Computed values

Within G0W0@ωB97X-D3(BJ)//ωB97X-D3(BJ), gaseous TeH(OSiMe3) (name: hydrido(trimethylsiloxo)tellurium) (remark: not checked against measurements) is found to have an electron binding energy of occupied level 8, numbered downward from the highest with degenerate levels taken together of 14.1 eV, an electron binding energy of occupied level 9, numbered downward from the highest with degenerate levels taken together of 14.5 eV, an electron binding energy of occupied level 10, numbered downward from the highest with degenerate levels taken together of 14.7 eV, an electron binding energy of occupied level 11, numbered downward from the highest with degenerate levels taken together of 16.1 eV, an electron binding energy of occupied level 12, numbered downward from the highest with degenerate levels taken together of 20.1 eV and an electron binding energy of occupied level 13, numbered downward from the highest with degenerate levels taken together of 22.1 eV.

gaseous SnMeBr3 (name: tribromo(methyl)tin) was studied in G0W0@ωB97X-D3(BJ)//ωB97X-D3(BJ) (remark: not checked against measurements), where its electron binding energy of occupied level 8, numbered downward from the highest with degenerate levels taken together equals 24.1 eV and its electron binding energy of occupied level 9, numbered downward from the highest with degenerate levels taken together equals 24.7 eV.

gaseous SnMe2Br2 (name: dibromodimethyltin) was studied in G0W0@ωB97X-D3(BJ)//ωB97X-D3(BJ) (remark: not checked against measurements), where its electron binding energy of occupied level 8, numbered downward from the highest with degenerate levels taken together equals 22.9 eV, its electron binding energy of occupied level 9, numbered downward from the highest with degenerate levels taken together equals 23.5 eV and its electron binding energy of occupied level 10, numbered downward from the highest with degenerate levels taken together equals 24.1 eV.

gaseous AlHEt2 (name: diethylhydridoaluminium) was studied in G0W0@ωB97X-D3(BJ)//ωB97X-D3(BJ) (remark: not checked against measurements), where its electron binding energy of occupied level 8, numbered downward from the highest with degenerate levels taken together equals 14.9 eV, its electron binding energy of occupied level 9, numbered downward from the highest with degenerate levels taken together equals 15.1 eV, its electron binding energy of occupied level 10, numbered downward from the highest with degenerate levels taken together equals 20.0 eV and its electron binding energy of occupied level 11, numbered downward from the highest with degenerate levels taken together equals 23.8 eV.

gaseous GaBr3(PMe3) (name: tribromo(trimethylphosphine)gallium) was studied in G0W0@ωB97X-D3(BJ)//ωB97X-D3(BJ) (remark: not checked against measurements), where its electron binding energy of occupied level 8, numbered downward from the highest with degenerate levels taken together equals 14.9 eV, its electron binding energy of occupied level 9, numbered downward from the highest with degenerate levels taken together equals 15.5 eV, its electron binding energy of occupied level 10, numbered downward from the highest with degenerate levels taken together equals 16.1 eV, its electron binding energy of occupied level 11, numbered downward from the highest with degenerate levels taken together equals 16.6 eV, its electron binding energy of occupied level 12, numbered downward from the highest with degenerate levels taken together equals 19.2 eV and its electron binding energy of occupied level 13, numbered downward from the highest with degenerate levels taken together equals 23.0 eV.

gaseous Sn(SH)2 (name: bis(sulfanyl)tin) was studied in G0W0@ωB97X-D3(BJ)//ωB97X-D3(BJ) (remark: not checked against measurements), where its electron binding energy of occupied level 8, numbered downward from the highest with degenerate levels taken together equals 21.9 eV and its electron binding energy of occupied level 9, numbered downward from the highest with degenerate levels taken together equals 22.5 eV.

gaseous Ga(hfac) (name: (hexafluoroacetylacetonato)gallium) was studied in G0W0@ωB97X-D3(BJ)//ωB97X-D3(BJ) (remark: not checked against measurements), where its electron binding energy of occupied level 8, numbered downward from the highest with degenerate levels taken together equals 15.6 eV, its electron binding energy of occupied level 9, numbered downward from the highest with degenerate levels taken together equals 16.2 eV, its electron binding energy of occupied level 10, numbered downward from the highest with degenerate levels taken together equals 16.2 eV, its electron binding energy of occupied level 11, numbered downward from the highest with degenerate levels taken together equals 17.0 eV, its electron binding energy of occupied level 12, numbered downward from the highest with degenerate levels taken together equals 17.1 eV and its electron binding energy of occupied level 13, numbered downward from the highest with degenerate levels taken together equals 17.3 eV.

gaseous Ga(C5Me5)Me2 (name: dimethyl(pentamethylcyclopentadienyl)gallium) was studied in G0W0@ωB97X-D3(BJ)//ωB97X-D3(BJ) (remark: not checked against measurements), where its electron binding energy of occupied level 8, numbered downward from the highest with degenerate levels taken together equals 14.0 eV, its electron binding energy of occupied level 9, numbered downward from the highest with degenerate levels taken together equals 14.4 eV, its electron binding energy of occupied level 10, numbered downward from the highest with degenerate levels taken together equals 14.5 eV, its electron binding energy of occupied level 11, numbered downward from the highest with degenerate levels taken together equals 15.1 eV, its electron binding energy of occupied level 12, numbered downward from the highest with degenerate levels taken together equals 15.2 eV and its electron binding energy of occupied level 13, numbered downward from the highest with degenerate levels taken together equals 16.6 eV.

gaseous Zn(NMe2)2 (name: bis(dimethylamido)zinc) was studied in G0W0@ωB97X-D3(BJ)//ωB97X-D3(BJ) (remark: not checked against measurements), where its electron binding energy of occupied level 8, numbered downward from the highest with degenerate levels taken together equals 15.2 eV, its electron binding energy of occupied level 9, numbered downward from the highest with degenerate levels taken together equals 15.5 eV, its electron binding energy of occupied level 10, numbered downward from the highest with degenerate levels taken together equals 16.8 eV, its electron binding energy of occupied level 11, numbered downward from the highest with degenerate levels taken together equals 16.8 eV, its electron binding energy of occupied level 12, numbered downward from the highest with degenerate levels taken together equals 16.9 eV and its electron binding energy of occupied level 13, numbered downward from the highest with degenerate levels taken together equals 19.8 eV.

Within G0W0@ωB97X-D3(BJ)//ωB97X-D3(BJ), gaseous GaCl2(hfac) (name: dichloro(hexafluoroacetylacetonato)gallium) (remark: not checked against measurements) is found to have an electron binding energy of occupied level 8, numbered downward from the highest with degenerate levels taken together of 14.8 eV, an electron binding energy of occupied level 9, numbered downward from the highest with degenerate levels taken together of 15.3 eV, an electron binding energy of occupied level 10, numbered downward from the highest with degenerate levels taken together of 15.8 eV, an electron binding energy of occupied level 11, numbered downward from the highest with degenerate levels taken together of 16.1 eV, an electron binding energy of occupied level 12, numbered downward from the highest with degenerate levels taken together of 16.7 eV and an electron binding energy of occupied level 13, numbered downward from the highest with degenerate levels taken together of 17.0 eV.

gaseous AlMe3(OH2) (name: aquatrimethylaluminium) was studied in G0W0@ωB97X-D3(BJ)//ωB97X-D3(BJ) (remark: not checked against measurements), where its electron binding energy of occupied level 8, numbered downward from the highest with degenerate levels taken together equals 21.2 eV, its electron binding energy of occupied level 9, numbered downward from the highest with degenerate levels taken together equals 21.6 eV and its electron binding energy of occupied level 10, numbered downward from the highest with degenerate levels taken together equals 34.5 eV.

Within G0W0@ωB97X-D3(BJ)//ωB97X-D3(BJ), gaseous GaMe2(CH2Ph) (name: (benzyl)dimethylgallium) (remark: not checked against measurements) is found to have an electron binding energy of occupied level 8, numbered downward from the highest with degenerate levels taken together of 13.7 eV, an electron binding energy of occupied level 9, numbered downward from the highest with degenerate levels taken together of 13.8 eV, an electron binding energy of occupied level 10, numbered downward from the highest with degenerate levels taken together of 13.9 eV, an electron binding energy of occupied level 11, numbered downward from the highest with degenerate levels taken together of 14.2 eV, an electron binding energy of occupied level 12, numbered downward from the highest with degenerate levels taken together of 14.3 eV and an electron binding energy of occupied level 13, numbered downward from the highest with degenerate levels taken together of 15.4 eV.

Within G0W0@ωB97X-D3(BJ)//ωB97X-D3(BJ), gaseous SbCl3(py) (name: trichloro(pyridine)antimony) (remark: not checked against measurements) is found to have an electron binding energy of occupied level 8, numbered downward from the highest with degenerate levels taken together of 12.7 eV, an electron binding energy of occupied level 9, numbered downward from the highest with degenerate levels taken together of 13.1 eV, an electron binding energy of occupied level 10, numbered downward from the highest with degenerate levels taken together of 13.4 eV, an electron binding energy of occupied level 11, numbered downward from the highest with degenerate levels taken together of 13.8 eV, an electron binding energy of occupied level 12, numbered downward from the highest with degenerate levels taken together of 14.5 eV and an electron binding energy of occupied level 13, numbered downward from the highest with degenerate levels taken together of 15.0 eV.

Within G0W0@ωB97X-D3(BJ)//ωB97X-D3(BJ), gaseous Zn(OH)2 (name: dihydroxozinc) (remark: not checked against measurements) is found to have an electron binding energy of occupied level 8, numbered downward from the highest with degenerate levels taken together of 30.1 eV.

gaseous Te(OiPr)2 (name: diisopropoxotellurium) was studied in G0W0@ωB97X-D3(BJ)//ωB97X-D3(BJ) (remark: not checked against measurements), where its electron binding energy of occupied level 8, numbered downward from the highest with degenerate levels taken together equals 14.9 eV, its electron binding energy of occupied level 9, numbered downward from the highest with degenerate levels taken together equals 15.6 eV, its electron binding energy of occupied level 10, numbered downward from the highest with degenerate levels taken together equals 16.6 eV, its electron binding energy of occupied level 11, numbered downward from the highest with degenerate levels taken together equals 18.8 eV, its electron binding energy of occupied level 12, numbered downward from the highest with degenerate levels taken together equals 19.2 eV and its electron binding energy of occupied level 13, numbered downward from the highest with degenerate levels taken together equals 20.2 eV.

Within G0W0@ωB97X-D3(BJ)//ωB97X-D3(BJ), gaseous CBrI (name: bromoiodomethylene) (remark: not checked against measurements) is found to have an electron binding energy of occupied level 8, numbered downward from the highest with degenerate levels taken together of 22.6 eV and an electron binding energy of occupied level 9, numbered downward from the highest with degenerate levels taken together of 26.1 eV.

gaseous Mg(vinyl)2 (name: divinylmagnesium) was studied in G0W0@ωB97X-D3(BJ)//ωB97X-D3(BJ) (remark: not checked against measurements), where its electron binding energy of occupied level 8, numbered downward from the highest with degenerate levels taken together equals 23.5 eV.

gaseous [Al(NMe2)3]2 (name: tris(dimethylamido)aluminium dimer) was studied in G0W0@ωB97X-D3(BJ)//ωB97X-D3(BJ) (remark: not checked against measurements), where its electron binding energy of occupied level 8, numbered downward from the highest with degenerate levels taken together equals 12.6 eV, its electron binding energy of occupied level 9, numbered downward from the highest with degenerate levels taken together equals 12.9 eV, its electron binding energy of occupied level 10, numbered downward from the highest with degenerate levels taken together equals 13.3 eV, its electron binding energy of occupied level 11, numbered downward from the highest with degenerate levels taken together equals 13.4 eV, its electron binding energy of occupied level 12, numbered downward from the highest with degenerate levels taken together equals 14.0 eV and its electron binding energy of occupied level 13, numbered downward from the highest with degenerate levels taken together equals 14.5 eV.

Within G0W0@ωB97X-D3(BJ)//ωB97X-D3(BJ), gaseous SnMe2(OH)2 (name: dihydroxodimethyltin) (remark: not checked against measurements) is found to have an electron binding energy of occupied level 8, numbered downward from the highest with degenerate levels taken together of 17.1 eV, an electron binding energy of occupied level 9, numbered downward from the highest with degenerate levels taken together of 22.7 eV and an electron binding energy of occupied level 10, numbered downward from the highest with degenerate levels taken together of 29.8 eV.

gaseous SnMe3(Me-amd) (name: (N,N'-dimethylacetamidinato)trimethyltin) was studied in G0W0@ωB97X-D3(BJ)//ωB97X-D3(BJ) (remark: not checked against measurements), where its electron binding energy of occupied level 8, numbered downward from the highest with degenerate levels taken together equals 13.5 eV, its electron binding energy of occupied level 9, numbered downward from the highest with degenerate levels taken together equals 13.7 eV, its electron binding energy of occupied level 10, numbered downward from the highest with degenerate levels taken together equals 13.8 eV, its electron binding energy of occupied level 11, numbered downward from the highest with degenerate levels taken together equals 13.9 eV, its electron binding energy of occupied level 12, numbered downward from the highest with degenerate levels taken together equals 14.3 eV and its electron binding energy of occupied level 13, numbered downward from the highest with degenerate levels taken together equals 14.6 eV.

gaseous GaMe2(OEt) (name: ethoxodimethylgallium) was studied in G0W0@ωB97X-D3(BJ)//ωB97X-D3(BJ) (remark: not checked against measurements), where its electron binding energy of occupied level 8, numbered downward from the highest with degenerate levels taken together equals 15.4 eV, its electron binding energy of occupied level 9, numbered downward from the highest with degenerate levels taken together equals 16.2 eV, its electron binding energy of occupied level 10, numbered downward from the highest with degenerate levels taken together equals 19.9 eV, its electron binding energy of occupied level 11, numbered downward from the highest with degenerate levels taken together equals 22.0 eV, its electron binding energy of occupied level 12, numbered downward from the highest with degenerate levels taken together equals 22.2 eV and its electron binding energy of occupied level 13, numbered downward from the highest with degenerate levels taken together equals 23.6 eV.

gaseous GaCl3(OH2) (name: aquatrichlorogallium) was studied in G0W0@ωB97X-D3(BJ)//ωB97X-D3(BJ) (remark: not checked against measurements), where its electron binding energy of occupied level 8, numbered downward from the highest with degenerate levels taken together equals 21.5 eV, its electron binding energy of occupied level 9, numbered downward from the highest with degenerate levels taken together equals 24.5 eV, its electron binding energy of occupied level 10, numbered downward from the highest with degenerate levels taken together equals 25.2 eV, its electron binding energy of occupied level 11, numbered downward from the highest with degenerate levels taken together equals 27.7 eV, its electron binding energy of occupied level 12, numbered downward from the highest with degenerate levels taken together equals 27.8 eV and its electron binding energy of occupied level 13, numbered downward from the highest with degenerate levels taken together equals 35.2 eV.

Within G0W0@ωB97X-D3(BJ)//ωB97X-D3(BJ), gaseous InHF2 (name: difluorohydridoindium) (remark: not checked against measurements) is found to have an electron binding energy of occupied level 8, numbered downward from the highest with degenerate levels taken together of 35.0 eV.

gaseous AlMe2(nBu) (name: butyldimethylaluminium) was studied in G0W0@ωB97X-D3(BJ)//ωB97X-D3(BJ) (remark: not checked against measurements), where its electron binding energy of occupied level 8, numbered downward from the highest with degenerate levels taken together equals 13.9 eV, its electron binding energy of occupied level 9, numbered downward from the highest with degenerate levels taken together equals 14.6 eV, its electron binding energy of occupied level 10, numbered downward from the highest with degenerate levels taken together equals 15.9 eV, its electron binding energy of occupied level 11, numbered downward from the highest with degenerate levels taken together equals 18.8 eV, its electron binding energy of occupied level 12, numbered downward from the highest with degenerate levels taken together equals 20.9 eV and its electron binding energy of occupied level 13, numbered downward from the highest with degenerate levels taken together equals 21.6 eV.